At the harmonic transition-state theory on rev-vdW-DF2 level, the reaction Ru(CH2CHCH2)2(cod)* + O* → Ru(CH2CHCH2)(cod)* + CH2CHCH2O* on Ru(0001) precovered with 7.5 O per nm² (1.59 nm² cell, cod: 1,5-cyclooctadiene) (remark: this method missed its lab check on clean surfaces' barriers; the barrier may be too high, as the path starts above the reactants' lowest state; only an estimate, as no saddle converged; may be too fast, as any rise to the separated fragments isn't counted) shows a log10 of the forward rate constant in site⁻¹ s⁻¹ at 200 °C and unit coverages of -4.7, a log10 of the forward rate constant in site⁻¹ s⁻¹ at 300 °C and unit coverages of -1.6 and a log10 of the forward rate constant in site⁻¹ s⁻¹ at 400 °C and unit coverages of 0.6. At the level of a mean-field microkinetic model on r2SCAN+rVV10//rev-vdW-DF2 (worse than guessing on published processes), thermal ALD of NiSi on Ni/Si-terminated NiSi(111) from NiCp2, then Si3H8 (doses: 10 Pa for 2 s then 100 Pa for 10 s, with 5 s purges) (remark: this model missed its lab check; the model has no sink for the precursor's carbon, so any that stays limits growth; no growth of NiSi; that may be false, as this functional puts deposition too far uphill) shows a net Ni gain per ALD cycle at a substrate temperature of 100 °C of 0.00 atoms/nm² and a net Si gain per ALD cycle at a substrate temperature of 100 °C of 0.00 atoms/nm². According to DD-r2SCAN, a Be interstitial neighboring Mn at the Ga position in wurtzite GaN (space group P63mc, #186) (charge-state-specific ground-state geometry) (remark: not checked against measurements) has a relaxation volume ΔV_rel of the +2 charge state, Fermi energy at the valence band edge of 8.6 Å³, an Ω_rel for q = +2 with E_F at the conduction-band minimum of 20.6 Å³, a strain derivative of the defect formation energy, dE_f/dε, for biaxial tension in the (001) plane, q = +2, E_F at the VBM of -238 meV/%, a strain derivative of the defect formation energy for uniaxial stress along [100] (tensile strain positive), charge state +2, E_F at the VBM, minimum over defect orientations of -81 meV/% and an upper limit over orientations of the formation energy vs. tensile strain slope, uniaxial stress along [100], charge +2, Fermi energy at the valence band edge of -80 meV/%. At the r2SCAN level, an O atom (bonded to 3 In and 2 Zn at 2.18 to 2.35 Å) in a-In-Zn-O (cation ratio In:Zn = 2:1) (quenched sample no. 5, free of defects) (remark: such values missed their lab check; a learned potential made the glass) shows a ¹⁷O NMR quadrupolar coupling parameter C_Q of 2.24 MHz and an EFG asymmetry parameter η of 0.38. According to r2SCAN, ordered Cd-for-In substitution (1 per 8 In sites) in In1 P1 (space group F-43m, #216) (F-43m In7CdP8 cell, zero net charge, [111] tensile loading, transverse and shear stresses relaxed) has a lateral strain in the [1-10] direction at 1% elongation of -0.3 %, a lateral strain in the [1-10] direction at 2.5% elongation of -0.7 %, a lateral strain in the [1-10] direction at 5% elongation of -1.3 %, a lateral strain in the [1-10] direction at 7.5% elongation of -1.8 %, a lateral strain in the [1-10] direction at 10% elongation of -2.2 % and a lateral strain in the [1-10] direction at 12.5% elongation of -2.5 %. At the HSE06 level, an O vacancy defect neighboring Ga at the Al position in corundum (Al2O3) (charge +1, spin 1/2, about C1 symmetry, nucleus: O with 4 Al at 1.88 to 1.96 Å, 3.13 Å from the atom with the most spin) (remark: this charge is never the stable one) shows an isotropic hyperfine parameter a for ¹⁷O of -19.1 MHz, a ¹⁷O dipolar hyperfine coupling T (A∥ = a_iso + 2T) of -4.37 MHz, a ¹⁷O quadrupolar coupling constant C_Q of 2.70 MHz, an EFG asymmetry parameter η of 0.35, a spin-up minus spin-down electron count in the atom's Voronoi cell of 0.035 electrons and a site-projected net spin of s character (PAW sphere) of 0.002 electrons. At the ωB97M-V//r2SCAN+rVV10 level, the reaction Ca* + Htfac(g) → Ca(tfac)* + H* (on O) (tfac = trifluoroacetylacetonate) at a top Ca atom (originally bonded to 5 O) on bare CaO(100) (1.37 nm² cell) (remark: not checked against measurements) shows a reaction energy of the ligand's uptake of -2.70 eV. According to PBEsol, the band of the symmetric C-H stretch of CH3 bonded to O (one mode per cell) at the reacting site after the step Si-H* + Hf(MeCp)2Me(OMe) → Si-Hf(MeCp)2(OMe)* + CH4 on H-terminated Si(100)-(2×1) (one H per dimer atom) (1.2 nm² per periodic cell) (remark: the product may have lower forms) has a mean internuclear distance r of the bonds taking part in the stretch of 1.110 Å.